{"compound": "SiO2 on Si(001) under 1.5% biaxial tension", "system": "Si dangling bond (backed by three Si, a centre of the Pb family) near the interface, 0.9 Å into the Si from interface 1", "method": "HSE06", "remark": "one site in one model; one charge is only metastable; this method failed its lab check", "ε(+1/0) − E_VBM, Si [eV]": -0.10, "E_CBM(Si) − ε(+1/0) [eV]": 0.98, "(+1/0) charge transition level above the VBM of amorphous SiO2 [eV]": 3.41, "(+1/0) charge transition level below the CBM of amorphous SiO2 [eV]": 4.06}
{"compound": "interstitial H near the Si4O5N2/Si(001) interface", "system": "0.5 Å into the amorphous Si4O5N2 from interface 1, bonded to 1 Si at charge +1, bonded to 1 Si at charge -1", "method": "TASK", "remark": "one site in one model; one charge is only metastable; includes a wider rearrangement of the stack; a lower state of another sort isn't counted; the H stays a proton, with its electrons on the stack's own atoms; not converged with the cell's size; the same calculation in HSE06 missed its lab check", "ε(0/-1) − E_VBM, Si [eV]": -0.51}
{"compound": "near-interface Si dangling bond with three Si back-bonds at HfSiO4/Si(001)", "system": "0.6 Å into the Si from interface 2, the lower (001) face of Si against HfSiO4", "method": "HSE06", "remark": "one site in one model; this method failed its lab check", "ε(+1/0) − E_VBM, Si [eV]": 0.09, "E_CBM(Si) − ε(+1/0) [eV]": 1.04, "(+1/0) charge transition level above the VBM of amorphous HfSiO4 [eV]": 3.42, "(+1/0) charge transition level below the CBM of amorphous HfSiO4 [eV]": 2.48, "ε(0/-1) − E_VBM, Si [eV]": 0.85, "E_CBM(Si) − ε(0/-1) [eV]": 0.27}
{"compound": "Si dangling bond (backed by two Si and one O) with P in place of the Si near the interface of HfO2 on Si(001)", "system": "0.5 Å into the Si from interface 1, the upper (001) face of Si against HfO2", "method": "HISS", "remark": "one site in one model; a metastable level in HSE06; the same calculation in HSE06 missed its lab check", "ε(-1/-2) − E_VBM, Si [eV]": 1.08}
{"compound": "Si3N4/Si(001) interface with a nearby nitrogen vacancy", "system": "2.4 Å into the amorphous Si3N4 from interface 1, at a site bonded to 3 Si", "method": "HSE06", "remark": "one site in one model; includes a wider rearrangement of the stack; not converged with the cell's size; this method missed its lab check", "ε(+1/-1) − E_VBM, Si [eV]": 0.91, "E_CBM(Si) − ε(+1/-1) [eV]": 0.21, "(+1/-1) charge transition level above the VBM of amorphous Si3N4 [eV]": 2.37, "(+1/-1) charge transition level below the CBM of amorphous Si3N4 [eV]": 2.08}